Compound  Case  Functional  Remark  Transition-state energy relative to the gas-phase molecule and pristine glass [eV]
bond-switch-generated a-SiO2 of normal density  reaction Si-O + NH3 → Si-NH2 + H-O of one molecule with one Si-O bond, for one 1.63 Å Si–O bond chosen for its low-energy transition state, attacked Si coordinated by 4 O, leaving O by 2 Si, Si–O–Si angle 133°  r²SCAN on r²SCAN+rVV10 geometries  barely checked against measurements; the glass is a bond-switching model; probably about 0.2 eV too low, to judge by coupled cluster on molecules  0.78